Computed values

Q: What does r2SCAN give for the (100) surface of Co2Ni (I4/mmm) (4.9 Å film)?
A: The mean distance to the nearest neighbour is 2.340 Å, the distance between the film's outermost nuclei is 3.542 Å and the shortest distance between two atoms is 2.309 Å.

Task: estimate the HSE06 result for a MgTi5N6(010) slab (C2/m, #12) (t_film = 13.4 Å) (remark: doubtful: it includes the strain energy of another functional's geometry).
Answer: surface energy 3.3 J/m²

Task: estimate the HSEsol result for a La5NiTe2(010) slab (Pbam, #55) (t_film = 12.5 Å).
Answer: calculated band gap 0.0 eV

Q: What does r²SCAN+SOC give for a Sc5TiAs6(010) slab (C2/m, #12) (t_film = 17.0 Å) (remark: doubtful: it includes the strain energy of another functional's geometry)?
A: The surface energy is 1.4 J/m².

Q: What does HSE03 give for IrRhPd (P-3m1, #164)?
A: The calculated band gap is 0.0 eV.

Q: What does mTASK give for vanadium incorporated on the Ge sublattice in CaMnGe2O7 (C2, #5) (1 of 6 replaced)?
A: The net spin moment of the cell is 10 μB and the largest spin moment on one atom is 3.923 μB.

Task: estimate the r2SCAN result for Ge incorporated on the As sublattice (site 1 of 2) in Ga5N2As2Sb (R3m, #160) (1 of 8 replaced).
Answer: lattice constant a 3.720 Å, lattice constant c 47.40 Å, mean distance from the doped site to its 4 nearest neighbours 2.373 Å and change in volume per atom -0.318 %

Q: What does HSE06 give for a Mg2Si(100) slab (P4/nmm, #129) (t_film = 8.3 Å)?
A: The density of states within about 0.2 eV of the Fermi level is 0.142 states/eV per atom.

Task: estimate the r²SCAN+SOC result for ordered Cd0.4Zn0.6S0.4Se0.6 (Imm2, #44).
Answer: calculated smallest direct gap 1.399 eV

Q: What does r²SCAN+D3(BJ) give for As substituting for Sb (site 1 of 3) in hexagonal Sb2Te (P-3m1) (1 in 24) (remark: doubtful)?
A: The density of states within about 0.4 eV of the Fermi level is 0.159 states/eV per atom.

Q: What does r2SCAN give for a Ca6ZnAl(100) slab (I4/mmm, #139) (t_film = 13.2 Å)?
A: The mean distance to the nearest neighbour is 3.316 Å, the distance between the film's outermost nuclei is 10.78 Å and the shortest distance between two atoms is 3.057 Å.

Task: estimate the HSE06 result for a LaPbO2Cl(010) slab (P21/m, #11) (t_film = 8.2 Å).
Answer: calculated band gap 4.1 eV

Q: What does WC give for Zr incorporated on the Sc sublattice (site 2 of 2) in MgSc4In3 (Pmma, #51) (1 of 16 replaced)?
A: The density of states within about 0.4 eV of the Fermi level is 0.849 states/eV per atom.

Q: What does r2SCAN give for Pb substituting for Al in Ta4AlC3 (P63/mmc) (25% Pb)?
A: The density of states within about 0.4 eV of the Fermi level is 0.315 states/eV per atom.

Task: estimate the r2SCAN result for a Sc2TiMnSi2(001) slab (P-4m2, #115) (t_film = 21.1 Å) (remark: doubtful).
Answer: work function 2.9 eV

Q: What does r2SCAN give for Zr2Nb2BiSb (Cmcm, #63)?
A: The mean distance from Bi to its 9 nearest neighbours is 2.978 Å.

Task: estimate the LDA result for a neutral Al vacancy (next to 4 Cu and 4 Rh) in Rh3CuAl4 (Pmmm, #47) (pure-element reservoirs, 32-atom supercell) (remark: doubtful: it includes the strain energy of another functional's geometry).
Answer: defect formation energy 2.5 eV

Task: estimate the HSE06 result for Ru incorporated on the Mg sublattice in anti-bixbyite Mg3N2 (1 of 24 replaced).
Answer: substitution energy 4.2 eV

Task: estimate the rev-vdW-DF2 result for a neutral Zr vacancy in Zr3N (R-3c, #167) (32-site supercell, μ_N at the N-rich limit) (remark: doubtful: it includes the strain energy of another functional's geometry).
Answer: defect formation energy 2.3 eV

Task: estimate the vdW-DF2 result for a Ca3Ag3As2Sb(10-10) slab (P-62m, #189) (t_film = 12.5 Å).
Answer: work function 2.9 eV

Q: What does WC give for CuBiS2 (R-3m, #166)?
A: The calculated smallest direct gap is 1.290 eV.
Experiment gives CuBiS2 (Pnma) a band gap of 1.65 eV (approximate value).

Q: What does PBEsol give for Fe incorporated on the Mn sublattice in PdBi2MnO6 (R3, #146) (1 of 4 replaced) (remark: not the ground state; doubtful)?
A: The substitution energy is 1.3 eV.

Task: estimate the PBEsol result for a neutral Au vacancy (next to 4 In and 2 Sb) in Au4In3Sb (I4/mmm) (32-atom cell, from the pure elements).
Answer: defect formation energy 0.5 eV

Q: What does PBEsol give for an Ag5Al2(10-11) slab (R-3m, #166) (t_film = 7.5 Å)?
A: The surface energy is 1.1 J/m².

Q: What does LDA give for a Zr6CO2(10-10) slab (P-31m, #162) (t_film = 4.9 Å)?
A: The density of states within about 0.2 eV of the Fermi level is 0.961 states/eV per atom.

Task: estimate the mBEEF result for the (001) surface of ScHfNi (Pnma) (15.3 Å film).
Answer: density of states within about 0.2 eV of the Fermi level 0.866 states/eV per atom

Q: What does DD-r²SCANH give for TiGeO4 (I41/a, #88)?
A: The calculated band gap is 4.7 eV.

Task: estimate the PBEsol result for a neutral Ga vacancy (site 2 of 2) in MgIr4NiGa2 (P4/mmm, #123) (pure-element reservoirs, 32-atom supercell).
Answer: defect formation energy 3.8 eV

Task: estimate the HSE06 result for the (100) surface of NaAlSe2 (I4/mcm) (11.3 Å film).
Answer: electron affinity 3.4 eV

Task: estimate the HSE06 result for a Ti4Fe(101) slab (I4/m, #87) (t_film = 11.0 Å).
Answer: density of states within about 0.2 eV of the Fermi level 0.607 states/eV per atom

Task: estimate the PBEsol result for PtAuPdCu3 (I4/mmm, #139).
Answer: volume 13 Å³ per atom

Task: estimate the r²SCAN+rVV10 result for S substituting for P (next to 3 P) in P2Se (P21/m) (1 in 16).
Answer: substitution energy 0.7 eV